First-principles data

baddeleyite-type HfO₂, Sc_Hf defect by r2SCAN with HSE06 band edges + a polaron self-interaction correction (remark: a charge may not be stable; such peaks were too low in GaN; this method missed its lab check on levels) → PL peak position for radiative electron capture by the 0 charge state 3.82 eV